Simulation summary

DFT (r2SCAN) gives the (102) surface of Fe3Au in P4/mmm a specific surface energy of 1.79 J/m2.
DFT (r2SCAN) gives the (100) surface of MgZrF6 in Fm-3m a specific surface energy of 0.42 J/m2.
DFT (r2SCAN) gives a (1 1 3)-oriented BaPd2InSn surface in P4/nmm a specific surface energy of 0.79 J/m2.
DFT (r2SCAN) predicts that the (310) surface of MgSc2S4 in Fd-3m has a specific surface energy of 0.78 J/m2.